DFT results

Crystal, Symmetry, Case, Theory, Remark, Energy of substitution [eV]
RhNiCu2Al4, #5, "Pt on the Ni site, 1 in 4", OFR2, doubtful: it includes the strain energy of another functional's geometry, -0.56
L12 NbRu3, -, "W on the Nb site, 1 in 8", DFT-PBEsol, -, 0.35
Cd2ZnTe3, Cc, "I substituting for Te (site 2 of 3), 1 in 18", DFT-PBEsol, doubtful, 0.57
GaB2P3, #156, "Mg on the Ga site (site 1 of 2), 1 in 8", r2SCAN+D3(BJ)+SOC, -, 0.13
Mn3Co, #221, "Ir on the Co site, 1 in 8", MS0, doubtful: it includes the strain energy of another functional's geometry, -0.25
Ba3Sn2O7, I4/mmm, "Nb substituting for Sn, 1 in 4", DFT-HSE06, doubtful: it includes the strain energy of another functional's geometry, -2.82
Zn8S3Te5, Pm, "Al substituting for Zn (site 6 of 8), 1 in 16", r2SCAN+rVV10, -, 0.98
VHf2NbC4, #2, "Cl on the C site (next to 3 Hf, 1 Nb and 2 V), 1 in 16", MACE-MPA-0 (machine-learned potential), -, 0.44
Cu3AsS4, #215, "Mo on the Cu site, 1 in 12", DFT-PBEsol, -, 0.02
double perovskite Ca2AlTaO6, -, "S on the O site (site 1 of 3), 1 in 24", DFT (LDA), doubtful: it includes the strain energy of another functional's geometry, 5.27
hexagonal InGaO3, -, "Co on the Ga site, 1 in 8", DFT-r2SCAN, -, 3.00
HfCoSi, #62, "Au on the Co site, 1 in 8", r2SCAN+rVV10, -, 0.78
β-tellurium trioxide, -, "Sn on the Te site, 1 in 8", DFT-r2SCAN, doubtful, 1.74
rhombohedral aluminium carbide, -, "W on the Al site (4-fold site), 1 in 28", r2SCAN+D3(BJ), -, 4.19
Zr3Nb2Sn3, P63/mcm, "Cd substituting for Sn, 1 in 12", DFT-PBEsol, -, 1.37
KCdCO3F, #188, "N on the O site, 1 in 18", r2SCAN+rVV10, -, 4.42